At the scalar-relativistic r²SCAN level, a single gas-phase pair of neutral Co and Nb atoms (lowest state found, E$_{int}$/V$_{nn}$, with V$_{nn}$ the nuclear repulsion energy) (remark: not checked against measurements; r2SCAN's free Co atom has a configuration that isn't the lowest in CCSD(T)) shows a screening function (1.5 Å apart) of 0.000309, a screening function (1.6 Å apart) of 4.34e-05, a screening function (1.8 Å apart) of -0.000196 and a screening function (2 Å apart) of -0.000288. According to r²SCAN, an O atom (neighbours Ga at 1.84 Å (which has 3 O), Zn at 1.89 Å (4 O), Ga at 1.91 Å (4 O); 2.87 Å from the defect) at an O vacancy (charge +1; the missing O was bonded to 2 Ga and 1 Zn; nearest metals Ga at 1.6 Å, Ga at 1.8 Å, Zn at 2.0 Å, Zn at 3.1 Å and Ga at 3.7 Å) in underdense amorphous InGaZnO$_4$ of density 5.24 g/cm³ (remark: a learned potential made the glass; this form is never the stable one in HSE06) has a net s spin on the atom (in its PAW sphere) of 0.006 electrons and a net p spin on the atom (in its PAW sphere) of 0.058 electrons. According to RPBE//rev-vdW-DF2, an adlayer of acac on Al/Sc-terminated Al3Sc(111) (1.16 nm² cell, acac: acetylacetonate) (remark: not checked against measurements) has a mean formation energy per adsorbate (0.9 per nm², against CH4(g), H2O(g) and H2(g)) of 5.31 eV, a mean formation energy per adsorbate (1.7 per nm², against CH4(g), H2O(g) and H2(g)) of 5.31 eV and a mean formation energy per adsorbate (2.6 per nm², against CH4(g), H2O(g) and H2(g)) of 5.56 eV. According to r²SCAN+rVV10, sphalerite-structure AlN:Cr (16.7 at.% of cations) (cell and ions relaxed to zero stress, single Al$_{40}$Cr$_8$N$_{48}$ SQS cell) (remark: not checked against measurements) has an energy relative to the wurtzite phase of 25.6 meV per formula unit.